First-principles data

WC predicts that La substituting for Ba in rock-salt BaO (space group Fm-3m) (1 in 16) (remark: doubtful) has a total spin magnetic moment of the cell of 0.148 μ_B and a highest spin moment of any atom of 0.003 μ_B.
DFT-PBE predicts that the neutral point defect Li_i in M'-TaYO4 (24-atom cell) has a total spin magnetic moment of the cell of 0.995 μ_B and a highest spin moment of any atom of 0.305 μ_B.
DFT-PBE gives the point defect Ge_B in a sheet of BP (1 in 16) (remark: doubtful) a total spin magnetic moment of the cell of 1 μ_B.
DFT (LDA) gives the point defect Ni_Fe in barium iron sulfide (BaFe2S4) (space group P63) (1 in 8) a total spin magnetic moment of the cell of 2 μ_B and a highest spin moment of any atom of 2.526 μ_B.
DFT-PBEsol gives the neutral point defect Sr_Sn in strontium tin oxide (SrSnO3) (space group Imma) (30-atom cell) a total spin magnetic moment of the cell of 2 μ_B and a highest spin moment of any atom of 0.178 μ_B.
PBE+D3(BJ) predicts that the point defect P_O in CaH2O2 (space group P-3m1) (1 in 12) has a total spin magnetic moment of the cell of 0.999 μ_B and a highest spin moment of any atom of 0.357 μ_B.
DFT-PBE predicts that the point defect Cu_Zn (site 4 of 5) in magnesium zinc sulfide (MgZn5S6) (space group Cm) (1 in 15) has a total spin magnetic moment of the cell of 0.999 μ_B and a highest spin moment of any atom of 0.327 μ_B.
r2SCAN+D3(BJ)-ATM gives a neutral Hg vacancy (site 3 of 3) in HgS (space group P63mc) (36-atom cell) (remark: doubtful: the moment doesn't fit the electron count, so bands are partly filled on this k-mesh) a total spin magnetic moment of the cell of 0.888 μ_B and a highest spin moment of any atom of 0.076 μ_B.
DFT-PBEsol gives the point defect S_I in Cs2FI (space group P4/mbm) (1 in 8) a total spin magnetic moment of the cell of 1 μ_B and a highest spin moment of any atom of 0.767 μ_B.
r2SCAN+rVV10 predicts that Al substituting for Ge in Li2GeO3 (space group Cmc21) (1 in 6) has a total spin magnetic moment of the cell of 1 μ_B and a highest spin moment of any atom of 0.367 μ_B.
DFT (LDA) predicts that the point defect N_O (site 2 of 3) in ordered Ge0.25Si0.75O2 (space group C2/m) (6.25% N) has a total spin magnetic moment of the cell of 1 μ_B and a highest spin moment of any atom of 0.843 μ_B.
PBE+D3(BJ) gives In substituting for Pb (site 3 of 3) in ZnPb3O4 (space group P4mm) (8.33% In) a total spin magnetic moment of the cell of 1.001 μ_B and a highest spin moment of any atom of 0.256 μ_B.
r2SCAN+D3(BJ) predicts that the neutral point defect V_Ca (3-fold site) in orthorhombic Ca2Si (space group Pnma) (24-atom cell) (remark: doubtful: the moment doesn't fit the electron count, so bands are partly filled on this k-mesh) has a total spin magnetic moment of the cell of 1.778 μ_B and a highest spin moment of any atom of 0.249 μ_B.
DFT (LDA) predicts that a neutral Zn vacancy in ZnCd3S4 (space group P-43m) (32-atom cell) has a total spin magnetic moment of the cell of 0.000 μ_B and a highest spin moment of any atom of 0.000 μ_B.
DFT-PBEsol predicts that the neutral point defect V_O (site 4 of 6) in barium strontium titanium oxide (Ba2SrTi3O9) (space group P4mm) (30-atom cell) (remark: doubtful: the moment doesn't fit the electron count, so bands are partly filled on this k-mesh) has a total spin magnetic moment of the cell of 0.884 μ_B and a highest spin moment of any atom of 0.081 μ_B.
DFT-PBEsol gives the neutral point defect V_Sc (site 1 of 2) in ordered Sc0.75Al0.25N (space group Pmmm) (under +0.75% of biaxial strain in the (100) plane ({110} on the underlying cubic axes), 32-atom cell) (remark: doubtful) a total spin magnetic moment of the cell of 0.444 μ_B and a highest spin moment of any atom of 0.063 μ_B.
HSE06+D3(BJ) gives the point defect P_Se (next to 3 Bi and 3 Sb) in BiSb3Se3Te3 (space group Cm) (1 in 9) (remark: doubtful) a total spin magnetic moment of the cell of 0.000 μ_B and a highest spin moment of any atom of 0.000 μ_B.
DFT-PBE predicts that a neutral O vacancy in cubic SrTiO3 (space group Pm-3m) (40-atom cell) (remark: doubtful) has a total spin magnetic moment of the cell of 0.370 μ_B and a highest spin moment of any atom of 0.149 μ_B.
vdW-DF-C09 predicts that the neutral point defect V_Ti (site 1 of 2) in potassium lanthanum titanium oxide (KLaTi2O6) (space group Cm) (30-atom cell) has a total spin magnetic moment of the cell of 4 μ_B and a highest spin moment of any atom of 0.693 μ_B.
PBE+D3(BJ) gives a neutral W vacancy (next to 3 S and 3 Se) in W2S3Se (space group R3m) (24-atom cell) (remark: doubtful: the moment doesn't fit the electron count, so bands are partly filled on this k-mesh) a total spin magnetic moment of the cell of 1.13 μ_B and a highest spin moment of any atom of 0.167 μ_B.
DFT-r2SCAN predicts that the point defect O_Cl (site 2 of 4) in MgBaF2Cl2 (space group Cm) (1 in 8) has a total spin magnetic moment of the cell of 1 μ_B and a highest spin moment of any atom of 0.671 μ_B.
revPBE gives the point defect As_S in a sheet of zirconium sulfide (ZrS2) (under +1% of biaxial strain in its plane, 12.5% As) (remark: doubtful: the moment doesn't fit the electron count, so bands are partly filled on this k-mesh) a total spin magnetic moment of the cell of 0.750 μ_B and a highest spin moment of any atom of 0.163 μ_B.
DFT-PBE gives the neutral point defect Vac_Tl in thallium vanadium carbide (TlVC2) (space group R3m) (28-atom cell) (remark: doubtful: the moment doesn't fit the electron count, so bands are partly filled on this k-mesh) a total spin magnetic moment of the cell of 0.782 μ_B and a highest spin moment of any atom of 0.078 μ_B.
DFT-PBE gives the neutral point defect Cu_i in Ge11Si (space group P3m1) (36-atom cell) (remark: doubtful) a total spin magnetic moment of the cell of 0.245 μ_B and a highest spin moment of any atom of 0.069 μ_B.
DFT-PBEsol gives the neutral point defect V_N in AlMg2N2I (space group I-4m2) (30-atom cell) (remark: doubtful: the moment doesn't fit the electron count, so bands are partly filled on this k-mesh) a total spin magnetic moment of the cell of 0.850 μ_B and a highest spin moment of any atom of 0.065 μ_B.
DFT-PBEsol gives the neutral point defect Sb_As in ordered Fe2Sb0.5As0.5 (space group P4mm) (24-atom cell) (remark: doubtful) a total spin magnetic moment of the cell of 29.41 μ_B.
PBE+D3(BJ) predicts that the neutral point defect V_Al (site 1 of 4) in ordered AlSe0.5S0.5 (space group R3m) (32-atom cell) (remark: doubtful: the moment doesn't fit the electron count, so bands are partly filled on this k-mesh) has a total spin magnetic moment of the cell of 0.556 μ_B and a highest spin moment of any atom of 0.031 μ_B.
WC gives a neutral Al vacancy (site 2 of 2) in GaAl2BAs4 (space group Cm) (32-atom cell) (remark: doubtful) a total spin magnetic moment of the cell of 0.908 μ_B.
r2SCAN+D4 predicts that the point defect Ag_Cd in wurtzite CdS (1 in 18) (remark: doubtful: the moment doesn't fit the electron count, so bands are partly filled on this k-mesh) has a total spin magnetic moment of the cell of 0.778 μ_B and a highest spin moment of any atom of 0.133 μ_B.
DFT (LDA) predicts that the point defect C_N (next to 3 B) in SbBN2 (space group P-3m1) (1 in 16) has a total spin magnetic moment of the cell of 1 μ_B and a highest spin moment of any atom of 0.249 μ_B.
DFT-PBEsol gives the neutral point defect V_Ga (site 4 of 4) in gallium aluminum arsenide (Ga2AlAs3) (space group P1) (24-atom cell) (remark: doubtful) a total spin magnetic moment of the cell of 0.163 μ_B and a highest spin moment of any atom of 0.029 μ_B.
DFT-PBEsol gives the point defect Cu_Mg in MgSiN2 (space group P3m1) (1 in 9) a total spin magnetic moment of the cell of 0.999 μ_B and a highest spin moment of any atom of 0.348 μ_B.